compound & space group & method & result \\
\hline
intermetallic La$_{4}$PtSn & P2$_{1}$/m, #11 & r²SCAN & Sn 5s orbital occupancy per atom 1.4; normalized first moment of the occupied Sn 5s projected density of states about E$_{F}$ -7.03 eV; Sn 5p orbital occupancy per atom 3.0; normalized first moment of the occupied Sn 5p projected density of states about E$_{F}$ -1.67 eV \\
BaSr$_{3}$P$_{2}$Br$_{2}$ & Cm, #8 & r²SCAN+rVV10 & Ba 5p orbital occupancy per atom 6.0; occupied Ba 5p band center relative to the valence band maximum -12.67 eV; P 3p orbital occupancy per atom 5.0; occupied P 3p band center relative to the valence band maximum -0.47 eV; Br 4p orbital occupancy per atom 5.8; occupied Br 4p band center relative to the valence band maximum -4.28 eV \\